First-principles data

Crystal & Case & Functional & Mean Be bond length inside a domain [Å] & Be mean bond length (domain wall) [Å] & Mean Be bond length at the transition state for domain-wall motion [Å] \\
\hline
the 180° domain wall on (11-20) in wurtzite BeO & the armchair inversion boundary, at -2% biaxial strain across the polar axis & r²SCAN+rVV10 & 1.624 & 1.616 & 1.613 \\